Within PBE+D3, ordered Mg0.5Cd0.5Se0.25Te0.75 (C2) (remark: doubtful: it includes the strain energy of another functional's geometry) is found to have a formation energy of -0.7 eV/atom.
Within r2SCAN, Al1 As1 Bi1 In1 (Pm) is found to have a lattice constant a of 6.239 Å, a lattice constant b of 4.382 Å and a lattice constant c of 8.796 Å.
Ge5 Si1 V1 W2 (Cm) was studied in MACE-MPA-0 (machine-learned potential), where its volume equals 15 Å³/atom.
Within AM05, a Si_{P} center (next to 1 Al and 3 In) in Al4 As3 In2 P3 (Cm) (16.7% Si) is found to have a theoretical widest gap near the Fermi level of 1.031 eV and a theoretical gap between filled and empty levels of 0.000 eV.
A (010)-oriented slab of Nb1 O4 Ti1 (about 10 Å thick ({110} on the underlying tetragonal axes)) was studied in LDA, where its lattice constant a equals 2.934 Å, its lattice constant b equals 6.568 Å, its mean distance to the nearest neighbour equals 1.914 Å and its height between the outermost atoms equals 9.245 Å.
Within PBE, an As_{S} center in ordered AlTe0.5Se0.25S0.25 (Pm) (1 in 4) is found to have a substitution energy of 1.8 eV.
An In_{i} (q = 0) center in ordered InSe0.5S0.5 (P-3m1) (32-atom cell) was studied in PBE+D3(BJ), where its largest shift of a host atom equals 0.374 Å.
A neutral Hf vacancy (site 2 of 2) in Hf2ZrSnO8 (Pmmm) (24-atom cell) was studied in vdW-DF, where its net spin moment of the cell equals 4 μB and its largest spin moment on one atom equals 0.717 μB.
The (11-20) surface of Sc2CSe (R3m) (11.4 Å film) was studied in r2SCAN, where its electron affinity equals 2.2 eV.
An Al_{Pb} center (site 1 of 2) in Cd1 Pb4 Se5 (I4/mmm) (12.5% Al) was studied in PBEsol, where its lattice constant a equals 4.214 Å, its lattice constant c equals 29.70 Å, its mean distance from the doped site to its 6 nearest neighbours equals 2.853 Å and its change in volume per atom equals -3.568 %.
An ultrathin sheet of S4 Se2 Zr3 (P-1) (2 layers) was studied in r2SCAN+D3(BJ), where its ionization potential equals 6.4 eV.
Within SCAN, a neutral Si vacancy (site 5 of 9) in GeSi9 (Cm) (30-atom cell) is found to have a theoretical gap between filled and empty levels of 0.000 eV.
Al substituting for Si (site 3 of 3) in Sn2Si5Ge7 (Cm) (1 in 10) was studied in r2SCAN (remark: doubtful), where its substitution energy equals 0.1 eV.
A V_{Ge} (q = 0) center (site 1 of 2) in ordered Hf0.5Zr0.5GeO4 (I-4) (24-atom cell) was studied in PBEsol, where its theoretical widest gap near the Fermi level equals 3.445 eV and its theoretical gap between filled and empty levels equals 0.209 eV.
Within PBEsol, Ti3Nb2N5 (Immm) is found to have a formation energy of -1.7 eV/atom.
Within MACE-MPA-0 (machine-learned potential), a neutral Ni vacancy in Co3NiSi4 (R3) (32-atom cell, from the pure elements) is found to have a formation energy of 1.3 eV.